Relaxed structures from a DFT study of MoF6 adsorbed on Si-terminated tetragonal MoSi2(112) precovered with 7.3 F per nm²

They can include metastable forms and reference structures, such as a clean host or a free molecule. Learned potentials proposed many of the starting structures, and made any amorphous part.

A slab (F9Mo24Si60), relaxed in rev-vdW-DF2 with the first 48 atoms held:
93
Lattice="12.8556 0 0 -3.222 9.6417 0 0 0 27.5" pbc="T T F"
Si 3.178 3.18 6
Si 9.606 3.18 6
Si -0.039 6.394 6
Si 6.389 6.394 6
Si 3.172 9.608 6
Si 9.6 9.608 6
Si 5.609 2.397 6.673
Si 12.036 2.397 6.673
Si 2.392 5.611 6.673
Si 8.82 5.611 6.673
Si -0.825 8.825 6.673
Si 5.603 8.825 6.673
Mo 1.581 1.583 7.321
Mo 8.009 1.583 7.321
Mo 4.793 4.797 7.321
Mo 11.22 4.797 7.321
Mo 1.576 8.011 7.321
Mo 8.004 8.011 7.321
Si 3.982 0.769 7.968
Si 10.41 0.769 7.968
Si 0.765 3.983 7.968
Si 7.193 3.983 7.968
Si 3.977 7.197 7.968
Si 10.404 7.197 7.968
Si 3.196 3.199 8.641
Si 9.624 3.199 8.641
Si -0.02 6.413 8.641
Si 6.407 6.413 8.641
Si 3.191 9.627 8.641
Si 9.619 9.627 8.641
Mo 5.597 2.385 9.289
Mo 12.024 2.385 9.289
Mo 2.38 5.599 9.289
Mo 8.808 5.599 9.289
Mo -0.836 8.813 9.289
Mo 5.591 8.813 9.289
Si 1.57 1.571 9.937
Si 7.997 1.571 9.937
Si 4.781 4.785 9.937
Si 11.209 4.785 9.937
Si 1.564 7.999 9.937
Si 7.992 7.999 9.937
Si 4 0.787 10.609
Si 10.428 0.787 10.609
Si 0.784 4.001 10.609
Si 7.212 4.001 10.609
Si 3.995 7.215 10.609
Si 10.423 7.215 10.609
Mo 9.606 3.182 11.212
Mo 3.187 3.197 11.266
Mo -0.013 6.412 11.252
Mo 6.399 6.394 11.258
Mo 3.184 9.612 11.252
Mo 9.604 9.619 11.271
Si 2.393 5.616 11.849
Si 5.597 2.393 11.872
Si -0.83 8.838 11.865
Si 5.597 8.794 11.868
Si 11.981 2.408 11.99
Si 8.849 5.55 12.009
Si 7.997 1.564 12.465
Si -1.585 4.842 12.524
Si 1.577 1.6 12.687
Si 4.812 4.769 12.731
Si 8.014 8.012 12.689
Si 1.577 8.006 12.767
Mo 4.007 0.786 13.126
Mo -2.395 7.247 13.146
Mo 10.385 0.797 13.175
Mo 0.817 4.042 13.167
Mo 7.242 3.974 13.218
Mo 4.005 7.213 13.163
Si 3.185 3.11 13.85
Si -0.055 6.35 13.815
Si 6.396 6.348 13.818
Si -3.121 9.574 13.83
Si 3.183 9.595 13.84
Si 2.57 5.559 14.301
Si 8.883 2.353 14.501
Si 5.617 2.454 14.505
Si 5.915 8.646 14.496
Si -0.565 8.733 14.469
Si 11.739 1.653 14.982
F -0.215 3.068 15.045
F 9.427 6.45 15.026
Si 8.56 5 15.089
F 9.962 4.128 15.459
F 8.51 1.979 16.027
F 5.504 2.387 16.115
F 5.807 8.626 16.107
F -0.65 8.706 16.085
F 7.907 5.158 16.538
F 11.621 1.394 16.552
